1. clean alpha-Al2O3 (0001), ordered monolayer of the carboxylic acid C5H10O2 (R-COOH → RCOO* + H*, R = butyl, H* on a surface anion), molecular coverage 2.56 nm⁻², 1 per periodic cell: rev-vdW-DF2 (remark: not checked against measurements) per-molecule reaction energy ΔE_r (from the uncoated surface and gaseous reactant, ΔE_r < 0 favorable) -2.64 eV, reaction energy per unit area relative to the uncoated surface and gas-phase molecules (negative = favorable) -6.8 eV/nm²
2. bare W(110) surface, ordered monolayer of the phosphonic acid C12H11O3P (R-PO(OH)2 → RPO3H* + ½ H2, R = biphenyl-4-yl), molecular coverage 3.54 nm⁻², 1 per periodic cell: r2SCAN+rVV10 on rev-vdW-DF2 geometries (remark: not checked against measurements) per-molecule reaction energy ΔE_r (from the uncoated surface and gaseous reactant, ΔE_r < 0 favorable) -3.56 eV, bare-substrate work function 5.02 eV
3. silanol-terminated alpha-quartz SiO2(0001) (9.7 OH nm⁻², all geminal), ordered monolayer of the silanetriol C2H8O3Si (O-H* + R-Si(OH)3 → O-Si(OH)2R* + H2O, R = ethyl), molecular coverage 3.25 nm⁻², 2 per periodic cell: BEEF-vdW on rev-vdW-DF2 geometries (remark: not checked against measurements; the silanes aren't cross-linked) per-molecule reaction energy ΔE_r (from the uncoated surface and gaseous reactant, ΔE_r < 0 favorable) -0.34 eV
4. bare Co(0001), ordered monolayer of the thiol C11H24S (R-SH → RS* + ½ H2, R = undecyl), 5.44 molecules per nm², 2 per cell: BEEF-vdW on rev-vdW-DF2 geometries (remark: not checked against measurements) per-molecule reaction energy ΔE_r (from the uncoated surface and gaseous reactant, ΔE_r < 0 favorable) -1.86 eV, bare-substrate work function 5.14 eV
5. clean (001) surface of monoclinic WO3, ordered monolayer of the thiol C12H10S (R-SH → RS* + H*, R = biphenyl-4-yl, H* on a surface anion), molecular coverage 1.84 nm⁻², 1 per periodic cell: BEEF-vdW on rev-vdW-DF2 geometries (remark: not checked against measurements; protons moved, so the layer isn't quite the equation's product) per-molecule reaction energy ΔE_r (from the uncoated surface and gaseous reactant, ΔE_r < 0 favorable) -0.85 eV
6. (111) face of Si with one Si–H bond per top-layer atom, ordered monolayer of the alkene C4H8 (Si-H* + R-CH=CH2 → Si-CH2CH2R*, R = ethyl), molecular coverage 3.13 nm⁻², 2 per periodic cell: r2SCAN+rVV10 on rev-vdW-DF2 geometries (remark: not checked against measurements) per-molecule reaction energy ΔE_r (from the uncoated surface and gaseous reactant, ΔE_r < 0 favorable) -1.59 eV
7. clean TiN(100), ordered monolayer of the phosphonic acid C2H7O3P (R-PO(OH)2 → RPO3H* + ½ H2, R = ethyl), molecular coverage 3.2 nm⁻², 2 per periodic cell: rev-vdW-DF2 (remark: not checked against measurements) per-molecule reaction energy ΔE_r (from the uncoated surface and gaseous reactant, ΔE_r < 0 favorable) -3.22 eV, reaction energy per unit area relative to the uncoated surface and gas-phase molecules (negative = favorable) -10.3 eV/nm², bare-substrate work function 3.18 eV
8. bare Cu2O(111), ordered monolayer of the carboxylic acid C12H24O3 (R-COOH → RCOO* + H*, R = 11-hydroxyundecyl, H* on a surface anion), 4.84 molecules per nm², 3 per cell: optB88-vdW on rev-vdW-DF2 geometries (remark: not checked against measurements; a non-stoichiometric surface may be more stable; not every molecule is bonded to the surface; protons moved, so the layer isn't quite the equation's product; includes a rearrangement of the surface) per-molecule reaction energy ΔE_r (from the uncoated surface and gaseous reactant, ΔE_r < 0 favorable) -2.75 eV
9. bare Cu(111), ordered monolayer of the phosphonic acid C2H7O3P (R-PO(OH)2 → RPO3H* + ½ H2, R = ethyl), 5.21 molecules per nm², 2 per cell: optB88-vdW on rev-vdW-DF2 geometries (remark: not checked against measurements) per-molecule reaction energy ΔE_r (from the uncoated surface and gaseous reactant, ΔE_r < 0 favorable) -1.55 eV
10. clean (-111) surface of monoclinic ZrO2, ordered monolayer of the amine C8H19N (R-NH2 → RNH2*, R = octyl), molecular coverage 4.51 nm⁻², 2 per periodic cell: BEEF-vdW on rev-vdW-DF2 geometries (remark: not checked against measurements) per-molecule reaction energy ΔE_r (from the uncoated surface and gaseous reactant, ΔE_r < 0 favorable) -1.05 eV
11. bare Ru(0001) surface, ordered monolayer of the sulfonic acid C12H26O3S (R-SO3H → RSO3* + ½ H2, R = dodecyl), molecular coverage 4.54 nm⁻², 2 per periodic cell: rev-vdW-DF2 (remark: not checked against measurements) per-molecule reaction energy ΔE_r (from the uncoated surface and gaseous reactant, ΔE_r < 0 favorable) -2.75 eV, reaction energy per unit area relative to the uncoated surface and gas-phase molecules (negative = favorable) -12.5 eV/nm², bare-substrate work function 5.34 eV
12. bare Mo(110) surface, ordered monolayer of the phosphonic acid C6H7O3P (R-PO(OH)2 → RPO3H* + ½ H2, R = phenyl), molecular coverage 4.77 nm⁻², 2 per periodic cell: optB88-vdW on rev-vdW-DF2 geometries (remark: not checked against measurements) per-molecule reaction energy ΔE_r (from the uncoated surface and gaseous reactant, ΔE_r < 0 favorable) -3.47 eV